DFT results

1. GeSe, atomically thin sheet: PBEsol theoretical smallest direct gap 2.442 eV
2. GaCuAsBr (space group I2₁2₁2₁): PET-MAD-S 1.6 (machine-learned potential) bulk modulus 45 GPa